Simulation summary

| crystal | case | method | remark | result |
|---|---|---|---|---|
| vanadium on Hf's site in free-standing monolayer 1T-HfSe2 | - | r²SCAN+rVV10 | such values missed their lab check | double acceptor level (−1/−2) above Ev 1.04 eV; double acceptor level (−1/−2) below Ec -0.08 eV; absolute (-1/-2) transition level (vacuum level = 0) -4.86 eV |
| O interstitial in amorphous In-Ga-O (In:Ga = 2:1) | site whose relaxed q = 0 state is a peroxy group, bonds in Å: first O to Ga 1.90 and In 2.28, second O to Ga 1.89 and In 2.48 | r2SCAN meta-GGA | a learned potential made the glass; not checked against measurements, and a related check on crystals missed; one site in one model | transition level (0/−2) above Ev 0.82 eV |